DFT results

When TiPtSi4 in Amm2 (keeping the TiNiSi4 lattice) is calculated with DFT-LDA, the mean density of states in a window of roughly ±0.2 eV centred on E_F is 0.545 states/eV per atom.